Simulation summary

## oxidative attack of H$_{2}$O$_{2}$ on the Ga–As bond of the Ga(OH)$_{2}$(H$_{2}$O)–AsH$_{2}$ cluster model of GaAs in water, multistep oxidation in 1 M etchant with 3 extra explicit solvent waters
ωB97M-V/SMD//B3LYP-D4 results
remark: this method missed its lab check; B3LYP-D4 and ωB97M-V disagree, so the saddle may be misplaced; probably too high, as this functional overestimates saddles with a long O-O bond; the metal has fewer neighbors than in many solids, so may react far more easily than its film; the metal may hold too few waters; ωB97M-V's barriers on metals are below measured ones
zero-point vibrational energy (ZPVE) contribution to the Gibbs energy of activation at 25 °C: -8.1 kJ/mol
thermal enthalpy part of the Gibbs energy barrier at 25 °C: 0.7 kJ/mol
−TΔS‡ at 25 °C: -0.7 kJ/mol